When the third transition state in the aqueous cleavage of the Ge-Ge bond of Ge(OGeH3)3-GeH3 (a cluster model of germanium under its native oxide) by HF (3 further explicit waters, etchant at 1 mol/L, associative path; at this point: 2 H transfers) is calculated with ωB97M-V/SMD//B3LYP-D4, the intrinsic atomic orbital charge on the central Ge is 1.80 e and the intrinsic atomic orbital charge on the leaving Ge is -0.30 e.